Calculated properties

According to r²SCAN, an O atom (bonded to 3 In and 1 Zn; 3.19 Å from the defect) at interstitial H (charge -1; as a hydroxyl; nearest metals In at 2.7 Å, In at 2.8 Å, In at 2.8 Å, Ga at 2.8 Å and Ga at 2.9 Å) in low-density a-InGaZnO4 (ρ = 4.75 g/cm³) (remark: not checked against measurements; a learned potential made the glass; it may ionize in a larger cell; metals trap two of the electrons, and in HSE06 such forms are almost never as stable as charge +1; includes a lasting rearrangement of the glass; without the cell's charged background, about 0.2 eV higher per unit of positive charge; with the core hole its sign may differ) has an initial-state O 1s binding energy relative to the average for oxygen in the defect-free film of 0.29 eV and an initial-state chemical shift of the O 1s XPS binding energy from the same atom's defect-free value of 0.18 eV.